Computed values

- Ge9Si7 (space group R3m), neutral Ge vacancy (site 6 of 9), 48-atom cell, Ge-rich: GAM (remark: doubtful: it includes the strain energy of another functional's geometry) formation energy 1.8 eV
- FeTi₂Si₂(010) surface (space group C2/m), 3.7 Å film: r²SCAN average DOS within approximately ±0.2 eV of the Fermi level 0.830 states/eV per atom
- HfZrS2Se2 (space group C2/m), sheet, 3 layers: HSE03 computed band-gap energy 1.2 eV
- LiNbO₂ (lithium niobite) (space group R3m), (112̄0) surface plane, 10.1 Å film: TASK computed band-gap energy 1.0 eV
- Ti₂Sn (space group Cmcm): MS-PBEl average DOS within approximately ±0.4 eV of the Fermi level 1.055 states/eV per atom
- Fe₈Sn(001) surface (space group I4/mmm), 7.1 Å film: HISS total magnetic moment per atom 2.7 μB/atom
- Hf3N (space group P6322), Sn substituting for Hf, 1 in 18: AM05 average DOS within approximately ±0.4 eV of the Fermi level 0.545 states/eV per atom
- Ag₂ZnSi₂ (space group C2/m): mBEEF average DOS within approximately ±0.4 eV of the Fermi level 0.305 states/eV per atom
- Sn₅BiSe₆ (space group C2/m): HSE12 average DOS within approximately ±0.4 eV of the Fermi level 0.239 states/eV per atom
- IrCo₂Ga(110) surface (space group F4̄3m), 8.2 Å film: HSE12s computed band-gap energy 0.0 eV
- WCo₂Ni, film with its surfaces parallel to the (100) planes, about 9 Å thick ({110} on the underlying tetragonal axes): optB86b-vdW electron work function 5.0 eV
- β-molybdenum digermanide (space group I4/mmm), point defect Sc_Ge, 1 in 18: GGA-PBEsol average DOS within approximately ±0.4 eV of the Fermi level 0.308 states/eV per atom
- Mn₃Si (trimanganese silicide) (space group Pmmn): HISS total magnetic moment per atom 1.8 μB/atom
- GaAlTeS (space group P3m1): PBEsol+D3(BJ) computed largest energy gap near the Fermi level 0.872 eV, computed energy gap between occupied and unoccupied states 0.872 eV
- TiV (space group P4/nmm), point defect Hf_Ti, 1 in 16: rev-vdW-DF2 average DOS within approximately ±0.4 eV of the Fermi level 1.558 states/eV per atom
- Sn₂Se₃ (tin sesquiselenide) (space group R3̄c), (0001) surface plane, 9.7 Å film: r²SCAN average DOS within approximately ±0.2 eV of the Fermi level 0.642 states/eV per atom